Crystal	Symmetry	Method	max. long-lived d moment (PM state) [μ_B]	max. d-shell μ_inst [μ_B]
Mn₃Fe₂NiAl₆	Cmmm	PBEsol+DMFT	2.416	2.838